When cubic CsZnH<sub>3</sub> (Pm-3m, #221) is calculated with r²SCAN, the mean density of states in a window of roughly ±0.2 eV centred on E<sub>F</sub> is 0.069 states/eV per atom.
We ran r²SCAN on tetragonal GdGa<sub>2</sub>Sb (P4/mmm, #123) and found that its mean density of states in a window of roughly ±0.2 eV centred on E<sub>F</sub> is 0.337 states/eV per atom, its spin polarisation near the Fermi level is -12.59 % and its largest on-site spin moment is 6.794 Bohr magnetons.
We ran WC on PtAuPb2 (Pmma) and found that its mean density of states in a window of roughly ±0.2 eV centred on E<sub>F</sub> is 0.455 states/eV per atom.
We ran r²SCAN+SOC on Sc2FeGa4Sn2 (I4/mmm) (-0.75% biaxial strain in the (001) plane) (remark: doubtful) and found that its mean density of states in a window of roughly ±0.2 eV centred on E<sub>F</sub> is 0.246 states/eV per atom.
When tetragonal TaRh<sub>3</sub> (I4/mmm, #139) is calculated with r²SCAN, the mean density of states in a window of roughly ±0.2 eV centred on E<sub>F</sub> is 0.689 states/eV per atom, the Hill shear modulus is 149.1 GPa, the Hill Young's modulus E<sub>H</sub> is 380.2 GPa, the C11 is 414.4 GPa, the C12 is 220.9 GPa and the C13 is 208.1 GPa.
When cubic Ti<sub>6</sub>RhPd (Pm-3, #200) is calculated with r²SCAN, the mean density of states in a window of roughly ±0.2 eV centred on E<sub>F</sub> is 1.372 states/eV per atom.
When hexagonal Sc<sub>3</sub>RuCo<sub>2</sub>Ga<sub>3</sub> (P-62m, #189) is calculated with DFT-LDA, the mean density of states in a window of roughly ±0.2 eV centred on E<sub>F</sub> is 0.933 states/eV per atom.
When trigonal CoIn<sub>4</sub>Cu<sub>5</sub> (P3m1, #156) (same cell size and shape as CoAg<sub>4</sub>Cu<sub>5</sub>) is calculated with GGA-PBEsol, the mean density of states in a window of roughly ±0.2 eV centred on E<sub>F</sub> is 0.515 states/eV per atom and the largest on-site spin moment is 1.182 Bohr magnetons.
When α-molybdenum diboride (P6/mmm, #191) ((11-20) plane strained biaxially by +3%) is calculated with r²SCAN-L, the mean density of states in a window of roughly ±0.2 eV centred on E<sub>F</sub> is 0.573 states/eV per atom, the average Fermi velocity is 5.687 10⁵ m/s, the strain energy E<sub>s</sub> is 28.32 meV/atom and the mean biaxial stress (tension positive) is 16.72 GPa.
We ran LDA+U on anti-CdI2-type dititanium oxide and found that its mean density of states in a window of roughly ±0.2 eV centred on E<sub>F</sub> is 0.359 states/eV per atom and its average Fermi velocity is 3.782 10⁵ m/s.
When A15 V3Ge (Pm-3n) (+1.5% uniaxial strain along [110], other dimensions held) is calculated with r²SCAN, the mean density of states in a window of roughly ±0.2 eV centred on E<sub>F</sub> is 1.395 states/eV per atom, the strain energy E<sub>s</sub> is 2.107 meV/atom and the uniaxial stress (tension positive) is 3.805 GPa.
We ran GGA-PBEsol on tetragonal CoNi<sub>3</sub> (I4/mmm, #139) and found that its mean density of states in a window of roughly ±0.2 eV centred on E<sub>F</sub> is 1.353 states/eV per atom, its spin polarisation near the Fermi level is -76.96 % and its largest on-site spin moment is 1.690 Bohr magnetons. Experimentally, CoNi3 (Fm-3m) has an ordered moment of 1.9 μB (for Co, neutron diffraction).
When HfZr2In (P4/mmm) is calculated with GGA-PBEsol, the mean density of states in a window of roughly ±0.2 eV centred on E<sub>F</sub> is 0.767 states/eV per atom, the Hill shear modulus is 57.39 GPa, the Hill Young's modulus E<sub>H</sub> is 146.3 GPa, the C11 is 155.7 GPa, the C12 is 81.33 GPa and the C13 is 85.80 GPa.
When Pt3AgZn2 (P4/mmm) is calculated with GGA-PBEsol, the mean density of states in a window of roughly ±0.2 eV centred on E<sub>F</sub> is 0.291 states/eV per atom, the Hill shear modulus is 63.81 GPa, the Hill Young's modulus E<sub>H</sub> is 172.9 GPa, the C11 is 317.9 GPa, the C12 is 110.6 GPa and the C13 is 176.3 GPa.
When Fe4CoNi2 (Fmm2) (+2% biaxial strain in the (001) plane) is calculated with r²SCAN, the mean density of states in a window of roughly ±0.2 eV centred on E<sub>F</sub> is 0.701 states/eV per atom, the spin polarisation near the Fermi level is -60.40 %, the largest on-site spin moment is 2.956 Bohr magnetons, the strain energy E<sub>s</sub> is 9.599 meV/atom and the mean biaxial stress (tension positive) is 6.234 GPa.
When NiCu4Ag2In2 (C2/m) (on the lattice of AuCu4Ag2In2) is calculated with HSE, the mean density of states in a window of roughly ±0.2 eV centred on E<sub>F</sub> is 0.304 states/eV per atom.